Computed values

Q: What does HLE17 give for the (100) surface plane of AuAsO3 [C2/m, #12] (7.3 Å film)?
A: The calculated minimum direct band gap is 0.473 eV.

Task: estimate the r2SCAN+rVV10 result for the (100) surface plane of WNiAl [Cmmm, #65] (8.1 Å film).
Answer: surface formation energy 2.71 J m⁻²

Task: estimate the r2SCAN meta-GGA result for a neutral N vacancy (site 1 of 4) in ordered Sc0.625In0.375N [Pmmm, #47] (32-atom cell, from the pure elements).
Answer: defect formation enthalpy ΔHf 2.30 eV

Task: estimate the HSE06 hybrid DFT result for the (110) surface plane of Sc4GeTe4 [C2/m, #12] (7.6 Å film).
Answer: EA 3.90 eV